## In15SnSi7O36(PO4) in Pm
r2SCANh results
average volume per atom: 14 Å^3/atom